First-principles data

When antifluorite Mg₂C (-3.6% strain along the [001] axis, no transverse cell relaxation) is calculated with PBE0@PBE, the computed band-gap energy is 1.88 eV.